{"formula": "B2 Ga1 Mg2 Rh5", "sg": "No. 127", "xc": "HSE06", "average DOS within approximately ±0.4 eV of the Fermi level [states/eV per atom]": 0.215}